methylated amorphous SiO2 (a model of SiOCH), with 2.8 Si-CH3 and 1.4 OH per nm², reaction O-H* + Ta(NMe2)5 → O-Ta(NMe2)4* + HNMe2 (Ta(NMe2)5 = pentakis(dimethylamido)tantalum) at a full inhibitor layer of acetic acid (bound by AcOH + OH* → C2H3O2* + H2O; 0.7 per nm²), 1.45 nm² cell, gas at 10 Pa | transition-state theory on rev-vdW-DF2//r2SCAN+rVV10 (remark: not checked against measurements; one patch of a glass that a learned potential made; the slab may have a lower form; with estimated vibrations) | Arrhenius E_a of the reaction from the adsorbed state at 250 °C: 0.81 eV | log10 of the surface reaction rate constant relative to the adsorbed state, k in s⁻¹, T = 250 °C: 6.0 | common logarithm of the rate coefficient for the reverse process (per second) at 250 °C: 5.1 | log10 γ (γ = reaction probability per collision) at 250 °C: -9.2
w-CoO(0001) with a bridging OH density of 5.7 × 10¹⁴ cm⁻² (Co native oxide model), reaction O-H* + HfCl4 → O-HfCl3* + HCl at a full inhibitor layer of acetylacetone (enol) (bound by Hacac + OH* → C5H7O2* + H2O; 2.8 per nm²), 1.40 nm² supercell, gas pressure 10 Pa | transition-state theory on optB88-vdW//r2SCAN+rVV10 (remark: not checked against measurements; from a constrained structure, not a true saddle; the products lie above the transition state; this method nearly closes the oxide's gap; with estimated vibrations) | Arrhenius E_a of the reaction from the adsorbed state at 250 °C: 0.67 eV | log10 of the surface reaction rate constant relative to the adsorbed state, k in s⁻¹, T = 250 °C: 6.6 | log10 γ (γ = reaction probability per collision) at 250 °C: 0.0
amorphous HfO2 with 6.7 OH per nm², reaction C5H13O3Si* + H2 → C5H14O3Si + H* at a full inhibitor layer of trimethoxy(propyl)silane (bound by Si(nPr)(OMe)3 + H* → SiC5H13O2* + CH4O; 2.5 per nm²), 1.19 nm² cell, gas at 10 Pa | transition-state theory on HSE06-D3(BJ)//r2SCAN+rVV10 (remark: r2SCAN+rVV10 missed its lab check on layers' densities and losses; a higher saddle may lie on the way; an approximate top, which may be no true saddle; an unconfirmed saddle; one patch of a glass that a learned potential made; the reference surface relaxed to a lower form; the saddle may be that of another motion; with estimated vibrations) | Arrhenius E_a of the reaction from the adsorbed state at 250 °C: 1.61 eV | log10 of the surface reaction rate constant relative to the adsorbed state, k in s⁻¹, T = 250 °C: -5.9 | common logarithm of the rate coefficient for the reverse process (per second) at 250 °C: 12.5 | log10 γ (γ = reaction probability per collision) at 250 °C: -19.0
H/Si(100)-(2×1) at one H per dimer atom, reaction Si-H* + hexyne → Si-(hexyne·H)* (hexyne = 3-hexyne), 1.18 nm² supercell, gas pressure 10 Pa | transition-state theory on ωB97M-V//r2SCAN+rVV10 (remark: r2SCAN+rVV10 missed its lab check on sticking probabilities; a higher saddle may lie on the way; an unconfirmed saddle) | Arrhenius E_a of the reaction from the adsorbed state at 250 °C: 1.78 eV | log10 of the surface reaction rate constant relative to the adsorbed state, k in s⁻¹, T = 250 °C: -5.8 | common logarithm of the rate coefficient for the reverse process (per second) at 250 °C: -19.0 | log10 γ (γ = reaction probability per collision) at 250 °C: -18.8
bare Co(0001) surface, reaction Hf(NMe2)4 → C8H23HfN4* + H* (by C-H scission; Hf(NMe2)4 = tetrakis(dimethylamido)hafnium) at a full inhibitor layer of acetic acid (bound by AcOH → C2H3O2* + ½ H2; 6.8 per nm²), 1.47 nm² supercell, gas pressure 10 Pa | transition-state theory on r2SCAN+rVV10 (remark: not checked against measurements; the inhibitors move aside, over an unknown barrier; with estimated vibrations) | Arrhenius E_a of the reaction from the adsorbed state at 250 °C: 1.85 eV | log10 A (s⁻¹), reaction from the adsorbed state, 250 °C: 9.9 | log10 of the surface reaction rate constant relative to the adsorbed state, k in s⁻¹, T = 250 °C: -7.9 | log10 γ (γ = reaction probability per collision) at 250 °C: -23.5
bare Cu(111) surface, reaction [C6H5S]* + HfCl4 → Cl* + [C6H5S]HfCl3 at a full inhibitor layer of benzenethiol (bound by PhSH → C6H5S* + ½ H2; 5.4 per nm²), less one molecule per cell,, 1.48 nm² supercell, gas pressure 10 Pa | transition-state theory on optB88-vdW//r2SCAN+rVV10 (remark: not checked against measurements; from a constrained structure, not a true saddle; the products lie above the transition state; the top may be a constrained point on the way into the layer; with estimated vibrations) | Arrhenius E_a of the reaction from the adsorbed state at 250 °C: 1.13 eV | log10 of the surface reaction rate constant relative to the adsorbed state, k in s⁻¹, T = 250 °C: 1.9 | log10 γ (γ = reaction probability per collision) at 250 °C: -11.4
amorphous Si3N4 film surface with NH2 and NH site densities of 4.3 and 4.3 nm⁻², respectively, reaction WF6 → WF5* + F* at a full inhibitor layer of acetylacetone (enol) (bound by Hacac + NH2* → C5H7O2* + NH3; 3.4 per nm²), 1.16 nm² supercell, gas pressure 10 Pa | transition-state theory on r2SCAN+rVV10 (remark: not checked against measurements; from a constrained structure, not a true saddle; its edge-sharing tetrahedra may be unusually reactive; one patch of a glass that a learned potential made; the slab has a lower form; with estimated vibrations) | Arrhenius E_a of the reaction from the adsorbed state at 400 °C: 1.39 eV | log10 A (s⁻¹), reaction from the adsorbed state, 400 °C: 12.7 | log10 of the surface reaction rate constant relative to the adsorbed state, k in s⁻¹, T = 400 °C: 2.2 | common logarithm of the rate coefficient for the reverse process (per second) at 400 °C: 6.2 | log10(r_fwd / s⁻¹) per site at 400 °C, reverse reaction neglected: -7.8
amorphous MoO3 slab with a surface OH density of 4.1 per nm², modeling the native oxide on molybdenum, reaction OH* + aniline → NHPh* + H2O, 1.46 nm² supercell, gas pressure 10 Pa | transition-state theory on HSE06-D3(BJ)//r2SCAN+rVV10 (remark: r2SCAN+rVV10 missed its lab check on sticking probabilities; an electron probably moves on adsorption; an upper limit; one patch of a glass that a learned potential made; the adsorbed molecule is an ion; with estimated vibrations) | Arrhenius E_a of the reaction from the adsorbed state at 250 °C: 1.68 eV | log10 of the surface reaction rate constant relative to the adsorbed state, k in s⁻¹, T = 250 °C: -4.4
clean C54-TiSi2(001) surface, reaction [C2H3O2]* + Ru(tmm)(CO)3 → [C2H3O2]Ru(tmm)(CO)2* + CO (Ru(tmm)(CO)3 = tricarbonyl(trimethylenemethane)ruthenium) at a full inhibitor layer of acetic acid (bound by AcOH → C2H3O2* + H*; 3.2 per nm²), 1.57 nm² supercell, gas pressure 10 Pa | transition-state theory on optB88-vdW//r2SCAN+rVV10 (remark: not checked against measurements; the slab has a lower form; with estimated vibrations) | Arrhenius E_a of the reaction from the adsorbed state at 250 °C: 1.72 eV | log10 of the surface reaction rate constant relative to the adsorbed state, k in s⁻¹, T = 250 °C: -3.5 | common logarithm of the rate coefficient for the reverse process (per second) at 250 °C: -1.3 | −k_B d ln k_des/d(1/T) of the gaseous product at 250 °C: 0.99 eV | log10(k_des/s⁻¹) of the gaseous product at 250 °C: 6.1 | log10 γ (γ = reaction probability per collision) at 250 °C: -15.4
bare Ru(0001) surface, reaction [C2H3O2]* + AlMe2(OiPr) → Me* + [C2H3O2]AlMe(OiPr)* (AlMe2(OiPr) = isopropoxodimethylaluminium) at a full inhibitor layer of acetic acid (bound by AcOH → C2H3O2* + ½ H2; 7.6 per nm²), 1.57 nm² supercell, gas pressure 10 Pa | transition-state theory on r2SCAN+rVV10 (remark: not checked against measurements; with estimated vibrations) | Arrhenius E_a of the reaction from the adsorbed state at 250 °C: 1.73 eV | log10 A (s⁻¹), reaction from the adsorbed state, 250 °C: 13.1 | log10 of the surface reaction rate constant relative to the adsorbed state, k in s⁻¹, T = 250 °C: -3.6 | common logarithm of the rate coefficient for the reverse process (per second) at 250 °C: -1.2 | log10(r_fwd / s⁻¹) per site at 250 °C, reverse reaction neglected: -8.4
bare W(110) surface, reaction [C2H6N]* + HfI4 → I* + [C2H6N]HfI3 at a full inhibitor layer of bis(dimethylamino)dimethylsilane (bound by SiMe2(NMe2)2 → SiC4H12N* + C2H6N*; 1.3 per nm²), 1.48 nm² supercell, gas pressure 10 Pa | transition-state theory on rev-vdW-DF2//r2SCAN+rVV10 (remark: not checked against measurements; an unconfirmed saddle; with estimated vibrations) | Arrhenius E_a of the reaction from the adsorbed state at 250 °C: 0.80 eV | log10 of the surface reaction rate constant relative to the adsorbed state, k in s⁻¹, T = 250 °C: 5.2 | common logarithm of the rate coefficient for the reverse process (per second) at 250 °C: -2.4 | log10 γ (γ = reaction probability per collision) at 250 °C: -8.8
4H-SiC(0001), with one H on each top Si atom, reaction Si-H* + SiMe3(NMe2) → Si-SiMe3* + HNMe2 (SiMe3(NMe2) = (dimethylamino)trimethylsilane), 0.98 nm² cell, gas at 10 Pa | transition-state theory on r2SCAN+rVV10 (remark: this method missed its lab check on sticking probabilities; on the hexagonally stacked one of this polytype's two terraces) | Arrhenius E_a of the reaction from the adsorbed state at 250 °C: 2.89 eV | log10 A (s⁻¹), reaction from the adsorbed state, 250 °C: 9.9 | log10 of the surface reaction rate constant relative to the adsorbed state, k in s⁻¹, T = 250 °C: -18.0 | common logarithm of the rate coefficient for the reverse process (per second) at 250 °C: -7.0 | log10 γ (γ = reaction probability per collision) at 250 °C: -31.6
clean TiN(100), reaction Mo(NtBu)2(NMe2)2 → Mo(NtBu)2(NMe2)* + NMe2* (Mo(NtBu)2(NMe2)2 = bis(tert-butylimido)bis(dimethylamido)molybdenum) at a full inhibitor layer of butanethiol (bound by BuSH → C4H9S* + ½ H2; 5.6 per nm²), 1.78 nm² supercell, gas pressure 10 Pa | transition-state theory on optB88-vdW//r2SCAN+rVV10 (remark: not checked against measurements; a surface atom is drawn up, over an unknown barrier; from a constrained structure, not a true saddle; its electronic state is in doubt; the reference layer relaxed to a lower form; with estimated vibrations) | Arrhenius E_a of the reaction from the adsorbed state at 250 °C: 6.05 eV | log10 of the surface reaction rate constant relative to the adsorbed state, k in s⁻¹, T = 250 °C: -49.7 | log10 γ (γ = reaction probability per collision) at 250 °C: -62.5
amorphous Al2O3 with 7.2 OH per nm², reaction MoCl5 → MoCl4* + Cl* at a full inhibitor layer of benzotriazole (bound by benzotriazole + OH* → C6H4N3* + H2O; 3.6 per nm²), less one molecule per cell,, 1.11 nm² cell, gas at 10 Pa | transition-state theory on optB88-vdW//r2SCAN+rVV10 (remark: not checked against measurements; an unconfirmed saddle; one patch of a glass that a learned potential made; the slab has a lower form; with estimated vibrations) | Arrhenius E_a of the reaction from the adsorbed state at 400 °C: 1.05 eV | log10 of the surface reaction rate constant relative to the adsorbed state, k in s⁻¹, T = 400 °C: 5.3 | log10(r_fwd / s⁻¹) per site at 400 °C, reverse reaction neglected: 2.4
bare Mo(110) surface, reaction PhNMe2 → C8H10N* + H* (by C-H scission; PhNMe2 = N,N-dimethylaniline), 1.12 nm² supercell, gas pressure 10 Pa | transition-state theory on rev-vdW-DF2//r2SCAN+rVV10 (remark: this method missed its lab check on sticking probabilities) | Arrhenius E_a of the reaction from the adsorbed state at 250 °C: 0.72 eV | log10 of the surface reaction rate constant relative to the adsorbed state, k in s⁻¹, T = 250 °C: 6.5 | common logarithm of the rate coefficient for the reverse process (per second) at 250 °C: -0.9 | log10 γ (γ = reaction probability per collision) at 250 °C: 0.0
hydroxylated monoclinic ZrO2 (-111) surface with a bridging OH density of 4.5 nm⁻², reaction Ru(tmm)(CO)3 → Ru(tmm)(CO)2* + CO (Ru(tmm)(CO)3 = tricarbonyl(trimethylenemethane)ruthenium) at a full inhibitor layer of aniline (bound by aniline + OH* → C6H6N* + H2O; 2.3 per nm²), less one molecule per cell,, 1.33 nm² supercell, gas pressure 10 Pa | transition-state theory on HSE06-D3(BJ)//r2SCAN+rVV10 (remark: not checked against measurements; an unconfirmed saddle; with estimated vibrations) | Arrhenius E_a of the reaction from the adsorbed state at 250 °C: 1.90 eV | log10 of the surface reaction rate constant relative to the adsorbed state, k in s⁻¹, T = 250 °C: -5.2 | common logarithm of the rate coefficient for the reverse process (per second) at 250 °C: 7.5 | log10 γ (γ = reaction probability per collision) at 250 °C: -11.9